First-principles data

According to DFT (PBEsol), Be-Ti co-doped wurtzite AlN with 12.5% Be and 12.5% Ti on the cation sites (fully relaxed, single Al36Be6Ti6N48 SQS, single domain) (remark: not checked against measurements) has a second-order elastic constant C11 of 345 GPa, a second-order elastic constant C12 of 141 GPa, a second-order elastic constant C13 of 124 GPa, a second-order elastic constant C33 of 260 GPa and a second-order elastic constant C44 of 105 GPa. At the DFT-LDA level, titanium-doped HfO2 in the polar Pca2_1 phase, Ti on 12.5% of cation sites ((111)-oriented film, ε = -2% (biaxial), one Hf28Ti4O64 special quasirandom structure, monodomain, x1 along the long cell axis, x3 along P referenced to fluorite) (remark: not checked against measurements) shows a second-order elastic constant C11 of 469 GPa, a second-order elastic constant C22 of 429 GPa, a second-order elastic constant C33 of 398 GPa, a second-order elastic constant C23 of 148 GPa, a second-order elastic constant C13 of 151 GPa and a second-order elastic constant C12 of 198 GPa. At the DFT-LDA level, polar orthorhombic (Pca21) Hf0.5Zr0.5O2 with Y on 6.25% of the cation sites and compensating vacancies on 1.56% of the O sites ((111)-oriented film, ε = +1% (biaxial), one Hf15Zr15Y2O63 special quasirandom structure, monodomain, x1 along the long cell axis, x3 along P referenced to fluorite) (remark: not checked against measurements) shows a second-order elastic constant C11 of 371 GPa, a second-order elastic constant C22 of 385 GPa, a second-order elastic constant C33 of 378 GPa, a second-order elastic constant C23 of 129 GPa, a second-order elastic constant C13 of 120 GPa and a second-order elastic constant C12 of 150 GPa. At the DFT (PBEsol) level, In-Y co-doped wurtzite AlN with 16.7% In and 16.7% Y on the cation sites (fully relaxed, single Al32In8Y8N48 SQS, single domain) (remark: not checked against measurements) shows a second-order elastic constant C11 of 270 GPa, a second-order elastic constant C12 of 128 GPa, a second-order elastic constant C13 of 111 GPa, a second-order elastic constant C33 of 257 GPa and a second-order elastic constant C44 of 75 GPa. At the r2SCAN+rVV10 level, Be-Hf co-doped wurtzite GaN with 25% Be and 25% Hf on the cation sites (fully relaxed, single Ga24Be12Hf12N48 SQS, single domain) (remark: not checked against measurements) shows a second-order elastic constant C11 of 269 GPa, a second-order elastic constant C12 of 135 GPa, a second-order elastic constant C13 of 119 GPa, a second-order elastic constant C33 of 258 GPa and a second-order elastic constant C44 of 89 GPa. At the r2SCAN meta-GGA level, cation-deficient wurtzite Al0.75Sc0.25N with 2.08% of cation sites vacant to compensate O on 6.25% of anion sites ((0001) film, biaxial strain ε = 0%, one Al35Sc12N45O3 quasirandom cell, no domain walls) (remark: not checked against measurements) shows a second-order elastic constant C11 of 316 GPa, a second-order elastic constant C12 of 142 GPa, a second-order elastic constant C13 of 118 GPa, a second-order elastic constant C33 of 253 GPa and a second-order elastic constant C44 of 101 GPa. According to DFT (PBEsol), polar orthorhombic (Pca21) HfO2 ((101) film, equibiaxial strain +2%, single domain, long axis labelled 1, polarization axis labelled 3 with its sense taken from the fluorite parent) (remark: not checked against measurements) has a second-order elastic constant C11 of 329 GPa, a second-order elastic constant C22 of 393 GPa, a second-order elastic constant C33 of 379 GPa, a second-order elastic constant C23 of 118 GPa, a second-order elastic constant C13 of 93 GPa and a second-order elastic constant C12 of 113 GPa. At the DFT-LDA level, wurtzite Ga0.75Sc0.25N doped with 16.7% La on the cation sites (fully relaxed, single Ga28Sc12La8N48 SQS, single domain) (remark: not checked against measurements) shows a second-order elastic constant C11 of 206 GPa, a second-order elastic constant C12 of 126 GPa, a second-order elastic constant C13 of 116 GPa, a second-order elastic constant C33 of 205 GPa and a second-order elastic constant C44 of 53 GPa.